Calculated properties

Formula, Symmetry, Case, Functional, Remark, Result
Nb2HfCN2, "P3m1, no. 156", +1% biaxial strain in the (11-20) plane, PBEsol, -, "density of states within about 0.2 eV of the Fermi level 0.421 states/eV per atom; energy relative to the unstrained cell 3.794 meV/atom; mean in-plane stress, positive in tension 5.469 GPa"
Pd3Pt3Fe2, "P-4m2, no. 115", -, r2SCAN, -, density of states within about 0.2 eV of the Fermi level 0.666 states/eV per atom; spin polarisation near the Fermi level -42.25 %; largest spin moment on one atom 3.537 μB
NiPtCoCu, "Pmmm, no. 47", -, WC, -, density of states within about 0.2 eV of the Fermi level 1.342 states/eV per atom; spin polarisation near the Fermi level -63.20 %; largest spin moment on one atom 1.796 μB
ordered Sr0.5Ca0.5, "Pmma, no. 51", -, PBE, -, density of states within about 0.2 eV of the Fermi level 1.237 states/eV per atom; mean Fermi velocity 2.362 10⁵ m/s
MnCoNi6, Pmm2, -, r2SCAN, -, density of states within about 0.2 eV of the Fermi level 0.884 states/eV per atom; spin polarisation near the Fermi level -69.33 %; largest spin moment on one atom 3.538 μB
Pd2GeIn, "C222, no. 21", -, r2SCAN, -, density of states within about 0.2 eV of the Fermi level 0.468 states/eV per atom; mean Fermi velocity 6.036 10⁵ m/s
rhombohedral Sb, R-3m, at 3 GPa, r2SCAN+SOC, doubtful, density of states within about 0.2 eV of the Fermi level 0.111 states/eV per atom
Ti3NbC4, "Pmmm, no. 47", "+2.4% biaxial strain in the (001) plane, other dimensions held", PBE, "doubtful: the k-mesh, or the interpolation on it, may be too coarse", density of states within about 0.2 eV of the Fermi level 0.256 states/eV per atom
FeMnMo4B4, "P4/m, no. 83", +1% biaxial strain in the (001) plane, PBEsol, -, "density of states within about 0.2 eV of the Fermi level 0.482 states/eV per atom; spin polarisation near the Fermi level -16.22 %; largest spin moment on one atom 1.865 μB; energy relative to the unstrained cell 3.183 meV/atom; mean in-plane stress, positive in tension 5.002 GPa"
NiCu, Cmmm, at 12 GPa, WC, doubtful, density of states within about 0.2 eV of the Fermi level 0.818 states/eV per atom
ordered PtSi0.75Ge0.25, "Pm, no. 6", -1.5% biaxial strain in the (001) plane, r2SCAN, -, "density of states within about 0.2 eV of the Fermi level 0.220 states/eV per atom; energy relative to the unstrained cell 6.192 meV/atom; mean in-plane stress, positive in tension -4.316 GPa"
CoRu2Ni, "P-6m2, no. 187", on the lattice of MoRu2Co, PBE, "doubtful: the run may have ended in a false, metastable or unconverged electronic or spin state", density of states within about 0.2 eV of the Fermi level 1.630 states/eV per atom; mean Fermi velocity 2.457 10⁵ m/s; largest spin moment on one atom 0.000 μB
heazlewoodite (trinickel disulfide), -, -, r2SCAN+rVV10, -, density of states within about 0.2 eV of the Fermi level 0.391 states/eV per atom
NbTa2C3, "Immm, no. 71", -, r2SCAN, -, density of states within about 0.2 eV of the Fermi level 0.304 states/eV per atom
MoSSe, -, "2D sheet, on the lattice of ZrSSe", PBEsol+SOC, doubtful, density of states within about 0.2 eV of the Fermi level 0.882 states/eV per atom
NaCl-type lanthanum arsenide, -, "+1% uniaxial strain along [111], other dimensions held", WC, doubtful, density of states within about 0.2 eV of the Fermi level 0.110 states/eV per atom
Nb2CN, "P4/nmm, no. 129", +4.5% uniaxial strain along [001], AM05, -, density of states within about 0.2 eV of the Fermi level 0.474 states/eV per atom
AlGaLu6C2, "P4/mmm, no. 123", -, PBE, doubtful, density of states within about 0.2 eV of the Fermi level 0.158 states/eV per atom
GaCu4Co3, "P3m1, no. 156", -, PBE, -, density of states within about 0.2 eV of the Fermi level 0.565 states/eV per atom; spin polarisation near the Fermi level -43.45 %; largest spin moment on one atom 1.659 μB
Al4Ba, "I4/mmm, no. 139", -, WC, -, density of states within about 0.2 eV of the Fermi level 0.272 states/eV per atom
ordered W0.5Mo0.5N, "P-3m1, no. 164", +0.75% shear strain between [0001] and [1-100], PBE, -, density of states within about 0.2 eV of the Fermi level 0.454 states/eV per atom; mean Fermi velocity 7.182 10⁵ m/s; energy relative to the unstrained cell 0.497 meV/atom; shear stress 2.078 GPa
Cu2AgNi, "P21/m, no. 11", -, LDA, -, density of states within about 0.2 eV of the Fermi level 0.520 states/eV per atom
AlGaNP, "Pmm2, no. 25", -, LDA, doubtful, density of states within about 0.2 eV of the Fermi level 0.041 states/eV per atom
Cu3F2Br4, I4/mmm, -, r2SCAN, -, density of states within about 0.2 eV of the Fermi level 0.676 states/eV per atom